Computed values

At the DFT (r2SCAN) level, Nb4O5 (niobium oxide) (No. 137) shows a dν/dP of the highest-wavenumber mode of 4.2 cm-1/GPa, a mode Grüneisen parameter of the highest-frequency phonon of 1.48, a lowest Grüneisen parameter among modes from 50 cm-1 upward of -0.5 and an elastic bulk modulus of 247 GPa.
At the DFT (r2SCAN) level, Ca2YW2O8(AsO4) (I41/a) (at 300 K) shows a median heat-carrier MFP of 11 nm, a median speed of heat-carrying phonons of 2.3 km s⁻¹ and a median τ_ph (heat carriers) of 4.7 ps.